Calculated properties

## Ta$_2$V (Fmmm, #69), (001) slab, 19.9 Å film
DFT (LDA) results
remark: doubtful: it includes the strain energy of another functional's geometry
surface energy: 2.73 J/m²

## Nb$_2$RuWO$_8$ (P-1, #2)
MACE-MPA-0 (machine-learned potential) results
remark: doubtful: the cell and its end members may not have kept one structure
energy of mixing from NbWO4 and NbRuO4 in the P21/c structure: -5.948 meV/atom

## rock salt TbSe
DFT (LDA) results
density of states within about 0.2 eV of the Fermi level: 2.877 states/eV per atom
mean Fermi velocity: 1.497 10⁵ m/s
spin polarisation near the Fermi level: -79.87 %
largest spin moment on one atom: 6.347 μB
measured: ordered moment = 7.5 μB (for Tb, 4.2 K)

## SnSi2C3 (P3m1), N substituting for C (next to 1 Si and 3 Sn), 1 in 12
DFT (PBEsol) results
lattice constant a: 3.229 Å
lattice constant c: 7.991 Å
mean distance from the doped site to its 4 nearest neighbours: 2.040 Å
change in volume per atom: -0.965 %